r2SCAN+rVV10 predicts that Ga4MnHgSe8 [C2] has an atomic volume of 25 Å^3/atom. hybrid DFT (HSE06) predicts that Bi2CaSrLi2 [P-3m1] has a calculated E_g (direct) of 1.21 eV, a calculated E_g^SOC of 0.22 eV and a calculated lowest direct energy gap with spin–orbit effects of 0.69 eV. hybrid DFT (HSE06) gives RuSi2 [Cmce] a calculated E_g (direct) of 1.14 eV and a calculated E_g^SOC of 1.13 eV. DFT (r2SCAN) predicts that Sc2Ba2O5 [Pbam] has an electron effective mass of 1.10 m_0. r2SCAN+rVV10 predicts that La6CBi2 [Fm-3m] has a local magnetic moment on La of 0.12 μB. DFT (r2SCAN) gives sodium orthoplumbate (Na4PbO4) [P-1] an elastic constant C24 of -0.3 GPa, an elastic constant C25 of 2.3 GPa, an elastic constant C26 of -2.8 GPa, an elastic constant C34 of -4.4 GPa, an elastic constant C35 of 1.2 GPa and an elastic constant C36 of 2.7 GPa. DFT (r2SCAN) gives Hf2CN [P4/mmm] an electric field gradient V_zz at C of 0.15 ×10²¹ V/m², a η_Q(C) of 0.00, an electric field gradient V_zz at N of -0.43 ×10²¹ V/m², a η_Q(N) of 0.00, a magnitude of C_Q(N) of 0.210 MHz and a highest pure quadrupole resonance frequency of nitrogen of 0.158 MHz. DFT (r2SCAN) gives Ca4Ni2Ga3 [C2/m] a Ca 3d partial density of states at the Fermi level per eV per Ca atom of 0.34, a Ni 3d partial density of states at the Fermi level per eV per Ni atom of 0.41, a Ga 4s partial density of states at the Fermi level per eV per Ga atom of 0.033 and a Ga 4p partial density of states at the Fermi level per eV per Ga atom of 0.45. DFT (r2SCAN) gives Sc2Ni2Sn [Immm] an imaginary part of the interband dielectric function at 0.5 eV of 39, an imaginary part of the interband dielectric function at 0.75 eV of 30, an imaginary part of the interband dielectric function at 1 eV of 36, an imaginary part of the interband dielectric function at 1.25 eV of 25, an imaginary part of the interband dielectric function at 1.5 eV of 19 and an imaginary part of the interband dielectric function at 2 eV of 20. hybrid DFT (HSE06) predicts that SnCdCa2Br8 [P2/m] has a calculated band gap of 3.5 eV. DFT (r2SCAN) predicts that Pt2Y6Se3S [C2/m] has a dip position in the reflection spectrum of 680 nm and a reflectivity at the dip wavelength of 19 %. r2SCAN+rVV10 predicts that Sr(ClO4)2·4H2O [P-1] has a rate of change of the band gap with pressure of 78.5 meV/GPa, a calculated volumetric deformation potential of the energy gap of -1.96 eV, a calculated direct-gap volume deformation potential a_V of -1.80 eV and a K of 25.0 GPa.